First-principles data

crystal; system; functional; remark; result
bare Ru(0001); "reaction [CH3O3S]* + HfCp(NMe2)3 → NMe2* + [CH3O3S]Hf(C5H5)(NMe2)2* (HfCp(NMe2)3 = (cyclopentadienyl)tris(dimethylamido)hafnium) at a full inhibitor layer of methanesulfonic acid (bound by MeSO3H → CH3SO3* + ½ H2; 5.7 per nm²), 1.57 nm² cell"; r²SCAN+rVV10; "not checked against measurements; from a constrained structure, not a true saddle"; "transition-state energy relative to the separated reactants 5.90 eV; activation barrier from the adsorbed state 6.67 eV"
non-crystalline In–Ga–Zn oxide with [In]:[Ga]:[Zn] = 1:1:2; "O atom (bonded to 1 In and 2 Zn; 3.67 Å from the defect) at an O vacancy holding one H (charge +1; as H on metal; the missing O was bonded to 1 Ga and 2 Zn; nearest metals Ga at 1.8 Å, Zn at 2.0 Å, Zn at 2.5 Å, Zn at 3.5 Å and Zn at 3.7 Å)"; LAK on r²SCAN geometries; "such values missed their lab check; a learned potential made the glass"; electric quadrupole coupling constant C_Q of the O-17 nucleus 2.22 MHz
monoclinic (P21/c) Hf0.5Zr0.5O2 with La on 6.25% of the cation sites, Y on 6.25% of the cation sites and compensating vacancies on 3.12% of the O sites; stress-free, one quasi-random Hf14Zr14La2Y2O62 cell; DFT (r2SCAN); not checked against measurements; calculated band gap (counting any defect levels) 3.97 eV
step from cyclo[CCH(O)CH2CH2CCHCHCH]* and O* (initial state) to cyclo[C(O)CCHCHCHCCH2CH2]* and OH* (final state) on the Rh(211) facet; -; rev-vdW-DF2; -; "C-H separation at the saddle point for the dissociating bond 1.33 Å; H-O bond length in the transition state (forming bond) 1.27 Å; magnitude of the imaginary frequency at the transition state in the rigid-slab approximation 1369 cm⁻¹; Bader charge on the adsorbate in the transition state (net) -1.32 e; ZPE difference between transition state and initial state -0.13 eV"
gas-phase dissociative electron attachment e⁻ + MoEtCl → MoCl + C2H5⁻; -; r²SCAN-D4//ωB97X-D3(BJ); not checked against measurements; thermochemical onset at 0 K 2.81 eV
V_O + N near the interface of a-HfO2 on a-In3GaZn2O8; 0.0 Å into the a-HfO2 from interface 2; hybrid DFT (HSE06); one site in one model; "integrated spin density in charge state +1 0.00 μB; shortest bond length of the N atom, to O, charge state +1 1.49 Å; intrinsic atomic orbital charge, N atom, q = +1 -0.60 e"
AlN; indium substitutional on aluminum (InAl), neutral charge state; DFT (r2SCAN); -; "separation between the indium atom and each of its 3 nearest nitrogen atoms 2.09 Å; spring constant along the In–N axis for each of the 3 nearest N atoms 10.8 eV/Å²; separation between indium and its 4th closest neighboring nitrogen atom 2.11 Å; spring constant along the line from indium to the 4th closest nitrogen atom 9.1 eV/Å²"
non-crystalline In–Ga–Zn oxide with [In]:[Ga]:[Zn] = 3:1:2; O atom (bonded to 2 In and 1 Zn at 1.94 to 2.06 Å), defect-free, melt-quenched sample 1; r²SCAN with semicore states; "such values missed their lab check; a learned potential made the glass"; electric quadrupole coupling constant C_Q of the O-17 nucleus 4.72 MHz
gas-phase addition of SiH4 to MoO2Cl2 to form Mo(SiH3O)(OH)Cl2; -; PBE0-D3(BJ)//ωB97X-D3(BJ); not checked against measurements; enthalpy change from reactants to products at 298 K -73.7 kJ mol⁻¹
H-passivated Si0.5Ge0.5(001)-(2×1) strained to the Si lattice constant (−2.0%); reaction H* + H* → H2(g) (recombinative desorption) at neighbouring atoms of two dimers in one row (Si-H and Si-H), 2.36 nm² surface cell; transition-state theory on r²SCAN+rVV10; "this method missed its lab check on barriers; one random arrangement of the alloy"; "log10 of k in 1/s for the activated step at a temperature of 400 °C -3.2; log10 of k in 1/s for the activated step at a temperature of 600 °C 0.9; log10 of k in 1/s for the activated step at a temperature of 800 °C 3.4; log10 of k in 1/s for the activated step at a temperature of 1000 °C 5.2"
SiO2 (amorphous, dried, strained and exposed Si, free OH: 1.4/nm²); "Cl atom (in Cl5Ta; bonded to Ta, and to Si of the surface) of reacted TaCl5 (inserted into a surface Si-O bond), at a coverage of 0.69/nm²"; HSE06 ΔSCF on r²SCAN+rVV10 geometries; "its lab check passed, but had no case like this; one small patch, and a learned potential made the glass; the surface is metastable, as it has a lower form; other products may be lower"; Cl 2p3/2 core ionization energy (relative to the vacuum level of the surface with no adsorbate, calibrated using one experimental peak) 206.18 eV
β-Si3N4(0001) with 6.0 OH and 6.0 NH per nm², carrying the product of O-H* + MoO2Br2 → O-MoO2Br* + HBr; H2 adsorbed, 1.50 nm² cell; transition-state theory on optB88-vdW//r²SCAN+rVV10; "not checked against measurements; the reference surface relaxed to a lower form; the slab has a lower form"; "base-10 logarithm of the rate constant for desorption of the intact molecule in s⁻¹ at 350 °C 13.1; base-10 logarithm of the rate constant for desorption of the intact molecule in s⁻¹ at 450 °C 13.1"
vacuum-separated Hf0.5Zr0.5O2 (110) slab containing 8 cation layers and constructed from the monoclinic structure (space group P21/c); layered Hf/Zr ordering, 4 adsorbed H2O per face, 38 Å² surface cell; r²SCAN+rVV10; not checked against measurements; "surface excess stress parallel to the cell edge of length 5.27 Å (positive values indicate tension) 0.34 N/m; surface stress τ transverse to the 5.27 Å unit-cell edge (τ > 0 tensile) 0.20 N/m; surface shear stress magnitude along the 5.27 Å cell vector 0.51 N/m"
pyridine adsorbed on the clean Ta(110) surface; undissociated, 0.81 molecules/nm²; vdW-DF2; -; min. d(N–Ta), adsorbate N to surface Ta 2.09 Å
the reaction H2* + Cl* → HCl* + H* on Si-terminated tetragonal MoSi2(112); -; optB88-vdW//rev-vdW-DF2; the same calculation in rev-vdW-DF2 missed its lab check; activation energy Ea (reference: reactants adsorbed separately) 1.24 eV
SiH3(NMe2) adsorbed on bare Ir(111); coverage 0.98 per nm², reacted: split into SiC2H6N (on Ir) and 3 × H (on Ir), 3 Si-H bonds opened; r²SCAN+rVV10; this method missed its lab check; ΔE_ads, reactive, from the gas phase (exothermic < 0) -4.20 eV